Crystal & Case & Theory & Remark & Thermochemical threshold energy at 0 K [eV] \\
\hline
the gas-phase ion-pair formation e⁻ + Nb(O)H(OiPr)2 → NbO(OiPr)2⁺ + H⁻ + e⁻ & - & B2GP-PLYP-D3(BJ)//ωB97X-D3(BJ) & not checked against measurements & 9.32 \\
the gas-phase dissociative electron attachment e⁻ + InMe2(iPr-amd) → InMe2 + iPr-amd⁻ & iPr-amd: N,N'-diisopropylacetamidinato & r2SCAN-D4//ωB97X-D3(BJ) & not checked against measurements & 1.72 \\